| compound | system | method | calculated band-gap energy [eV] | experiment |
|---|---|---|---|---|
| wurtzite zinc oxide | (0001)-plane biaxial strain: -1.6% | GGA-PBE | 0.78 | unstrained ZnO (P63mc): band gap = 3.2 eV (bulk) |